Calculated properties

Task: estimate the LDA result for rock-salt chromium nitride (remark: not the ground state; doubtful).
Answer: magnetization M 0.62 Bohr magnetons per atom

Task: estimate the SCAN result for Ba2 O6 Ti1 Zr1 (space group P4mm) (under biaxial strain of +3% in the (001) plane).
Answer: computed minimum direct energy gap 2.807 eV

Q: What does r2SCAN give for CdZn9 (space group Amm2) (at 2.5 GPa)?
A: The V/N is 14.6 A^3/atom.

Task: estimate the PBE result for Cd1 In4 O8 Zn1 (space group F4̄3m) (remark: doubtful).
Answer: hole conductivity effective mass (directional harmonic mean) 3.757 mₑ